Calculated properties

B2NAs (P-6m2) by rev-vdW-DF2 -> lowest q = 0 optical phonon frequency ν_opt (minus sign if imaginary) -274.4 1/cm
cubic CsPbF3 (Pm-3m), -1% biaxial strain in the (001) plane by WC -> lowest q = 0 optical phonon frequency ν_opt (minus sign if imaginary) -88.49 1/cm
Fe4CoNi3 (I4/mmm) by MEAM (force field) -> lowest q = 0 optical phonon frequency ν_opt (minus sign if imaginary) -67.11 1/cm
CoMoSi4 (Cmme) by MACE-MPA-0 (machine-learned potential) -> lowest q = 0 optical phonon frequency ν_opt (minus sign if imaginary) -39.35 1/cm
ScSi2NbO8 (I-4m2), on the lattice of LuSi2NbO8 by DFT (PBE) -> lowest q = 0 optical phonon frequency ν_opt (minus sign if imaginary) 161.4 1/cm, mean high-frequency relative permittivity 4.769, long-wavelength refractive index n∞ averaged over polarisation directions 2.184, birefringence (ne − no) 0.086
ScGa2AlO6 (R3) by SevenNet-l3i5 (machine-learned potential) -> lowest q = 0 optical phonon frequency ν_opt (minus sign if imaginary) 170.0 1/cm
cubic CaF2 by r²SCAN+D3(BJ) (remark: doubtful) -> lowest q = 0 optical phonon frequency ν_opt (minus sign if imaginary) 280.7 1/cm
FeB-type HfSi by DFT (PBE) -> lowest q = 0 optical phonon frequency ν_opt (minus sign if imaginary) 106.6 1/cm
RbI (P63/mmc), at 1 GPa, started as P63/mmc by DFT (PBE) -> lowest q = 0 optical phonon frequency ν_opt (minus sign if imaginary) 51.66 1/cm, mean high-frequency relative permittivity 2.846 [experimental value: RbI (Fm-3m) at ambient pressure: electronic permittivity = 2.62]
TiO2 (anatase) by DFT (PBE) -> lowest q = 0 optical phonon frequency ν_opt (minus sign if imaginary) 119.3 1/cm
Hf3Al5 (Pmmm) by MACE-MPA-0 (machine-learned potential) -> lowest q = 0 optical phonon frequency ν_opt (minus sign if imaginary) 98.44 1/cm
MgY2Te4 (P-6m2), +2% biaxial strain in the (0001) plane, other dimensions held by DFT (PBE) -> lowest q = 0 optical phonon frequency ν_opt (minus sign if imaginary) 30.80 1/cm
NbRe2 (P-3m1) by MACE-MPA-0 (machine-learned potential) -> lowest q = 0 optical phonon frequency ν_opt (minus sign if imaginary) 31.12 1/cm
TiSiS4 (P-4m2) by SevenNet-l3i5+D3(BJ) (machine-learned potential) -> lowest q = 0 optical phonon frequency ν_opt (minus sign if imaginary) 36.29 1/cm
Ga3AlP4 (P3m1), -2% uniaxial strain along [0001] by DFT (PBEsol) -> lowest q = 0 optical phonon frequency ν_opt (minus sign if imaginary) 58.10 1/cm
CdZnO2 (P4/mmm), on the lattice of MgZnO2 by DFT (PBE) -> lowest q = 0 optical phonon frequency ν_opt (minus sign if imaginary) 88.51 1/cm
FeTeSe (Pmn21), -0.75% uniaxial strain along [010] by DFT (PBE) -> lowest q = 0 optical phonon frequency ν_opt (minus sign if imaginary) 122.0 1/cm
CaH2GeO4 (I-42d) by SevenNet-l3i5 (machine-learned potential) -> lowest q = 0 optical phonon frequency ν_opt (minus sign if imaginary) -572.0 1/cm
WTiO4 (Cmmm) by DFT (PBEsol) -> lowest q = 0 optical phonon frequency ν_opt (minus sign if imaginary) 140.8 1/cm
CsRbH2 (P4/mmm) by DFT (PBEsol) -> lowest q = 0 optical phonon frequency ν_opt (minus sign if imaginary) 29.46 1/cm, mean high-frequency relative permittivity 3.719, long-wavelength refractive index n∞ averaged over polarisation directions 1.928, birefringence (ne − no) -0.010
LaRh3B (Pm-3m) by WC -> lowest q = 0 optical phonon frequency ν_opt (minus sign if imaginary) 81.83 1/cm
HfSi2 (I4/mmm) by PET-OMAD-S (machine-learned potential) -> lowest q = 0 optical phonon frequency ν_opt (minus sign if imaginary) 183.6 1/cm
Na2LiSbO4 (P-6m2), +1% biaxial strain in the (0001) plane by MACE-MPA-0 (machine-learned potential) -> lowest q = 0 optical phonon frequency ν_opt (minus sign if imaginary) 95.07 1/cm
MgCdZnO3 (P3m1), +4.5% uniaxial strain along [0001], other dimensions held by DFT (PBE) -> lowest q = 0 optical phonon frequency ν_opt (minus sign if imaginary) 65.40 1/cm